Task: estimate the DFT (PBEsol) result for NiTi₃Si₄ (Pm, #6).
Answer: minimum first-shell distance around Ti 2.485 angstrom and maximum first-shell bond length around titanium 2.857 angstrom

Task: estimate the DFT (r2SCAN) result for ordered TiGe₀.₅Si₁.₅ (P2/c, #13).
Answer: minimum first-shell distance around Ti 2.564 angstrom and maximum first-shell bond length around titanium 3.239 angstrom

Q: What does PBE+D3(BJ) give for ReTiS₂Se₂ (Pm, #6)?
A: The minimum first-shell distance around Ti is 2.379 angstrom and the maximum first-shell bond length around titanium is 2.562 angstrom.

Q: What does DFT (PBE) give for HfTi2C3 (C2/m)?
A: The minimum first-shell distance around Ti is 2.148 angstrom and the maximum first-shell bond length around titanium is 2.245 angstrom.

Task: estimate the DFT-LDA result for MoTi (C2/m, #12).
Answer: minimum first-shell distance around Ti 2.621 angstrom and maximum first-shell bond length around titanium 3.310 angstrom

Task: estimate the DFT (r2SCAN) result for TiZr₂GeO₈ (Cm, #8).
Answer: minimum first-shell distance around Ti 1.815 angstrom and maximum first-shell bond length around titanium 2.366 angstrom

Task: estimate the DFT (PBE) result for TiPdSi2 (P21/m).
Answer: minimum first-shell distance around Ti 2.584 angstrom and maximum first-shell bond length around titanium 2.772 angstrom

Q: What does DFT (r2SCAN) give for Zr2Ti3N5 (C2/m)?
A: The minimum first-shell distance around Ti is 2.109 angstrom and the maximum first-shell bond length around titanium is 2.226 angstrom.